Calculated properties

PBEsol+DMFT gives Y₂Rh₃Cu (#166) a largest paramagnetic-state d-shell local moment at long times of 0.076 μ_B, a maximum short-time (τ = 0) d-shell moment of 1.210 μ_B and a quasiparticle mass enhancement of 1.095.

GGA-PBEsol gives MnPt₅ (#65) (remark: without LO-TO splitting) an ω_max(Γ) of 219 cm-1.

GGA-PBEsol gives CdGeO₃ ilmenite a lowest optical phonon frequency at Γ (imaginary shown as negative) of 107.7 cm-1, an average ε∞ of 4.746, a polarization-averaged long-wavelength refractive index of 2.179 and a refractive index difference ne − no of 0.011.

GGA-PBEsol predicts that Cd₃Zn₄Te₇ (#160) has an elastic stiffness coefficient c13 of 29.23 GPa, an elastic stiffness coefficient c33 of 83.49 GPa, an elastic stiffness coefficient c44 of 16.00 GPa, a ν (Hill average) of 0.321, a polycrystalline longitudinal sound velocity of 3.477 km s⁻¹ and a polycrystalline shear wave velocity of 1.786 km s⁻¹.

GGA-PBEsol gives BaLaRu₂Ge₂ (#99) a B0 of 46 GPa.

MACE-MPA-0 (machine-learned potential) predicts that YScSi (#139) has a formation energy per atom of -0.67 eV atom⁻¹.

HSE gives NiPdAg₄ (#47) an average DOS within approximately ±0.2 eV of the Fermi level of 0.289 states/eV per atom, a shear modulus (VRH average) of 35.99 GPa, an isotropic Young's modulus in the Voigt–Reuss–Hill (VRH) scheme of 97.64 GPa, a ν (Hill average) of 0.356, a polycrystalline longitudinal sound velocity of 3.945 km s⁻¹ and a polycrystalline shear wave velocity of 1.864 km s⁻¹.

r²SCAN predicts that In₂AlN₃ (#156) (-3% (0001) biaxial strain) (remark: without LO-TO splitting) has an ω_max(Γ) of 784 cm-1.